- GaRh₂Mn [Fm3̄m, #225], under uniaxial strain of -1.5% in the [001] direction: HSEsol volume 13.4 A^3/atom